Calculated properties

Compound; Symmetry; Case; Method; Remark; Result
AuO; #88; O-site F (FO), substitution level 1/16; GGA-PBEsol; -; calculated gap between filled and empty levels 0.000 eV
SnC2O4; C2/c; P substituting for C, 1 in 12; RS-DDH; -; "calculated gap between filled and empty levels 2.664 eV; net spin moment of the cell 1 μB; largest spin moment on one atom 0.214 μB"
Hf3Pd4Bi2Sb2; #42; neutral Pd vacancy (VPd), simulation box of 33 atoms; M06-SX; -; calculated gap between filled and empty levels 0.169 eV
MnBi2GeS6; #146; -; LDA; not the ground state; calculated gap between filled and empty levels 0.000 eV
FeGe3; #2; neutral Ge vacancy (VGe) (site 2 of 3), simulation box of 32 atoms; BEEF-vdW; -; calculated gap between filled and empty levels 0.000 eV
MgLa2VO6; #148; neutral vanadium-on-La antisite, simulation box of 30 atoms; HISS; -; "calculated gap between filled and empty levels 3.692 eV; net spin moment of the cell 5 μB; largest spin moment on one atom 1.740 μB"
In5Ga2As3Sb4; #8; neutral Ga vacancy (VGa) (next to 3 As and 1 Sb), simulation box of 42 atoms; GGA-PBEsol; -; calculated gap between filled and empty levels 0.000 eV
Na2H4AlO4Cl; #129; O-site N (NO), substitution level 1/16; evGW0@r²SCAN; -; calculated gap between filled and empty levels 5.857 eV
CuCd2GaS4; #8; Ga-site Sn (SnGa), substitution level 1/4; r²SCAN; -; calculated gap between filled and empty levels 0.000 eV
Zr3Au2Al; #227; Zr-site Mo (MoZr), substitution level 1/12; HSE06; -; calculated gap between filled and empty levels 0.000 eV
In7NP6; Imm2; neutral P-on-In antisite (site 4 of 4), 28-atom cell; WC; -; calculated gap between filled and empty levels 0.144 eV
Th3P4-type Th3Sb4; -; Sb-site S (SSb), substitution level 1/16; HSE06; -; calculated gap between filled and empty levels 0.000 eV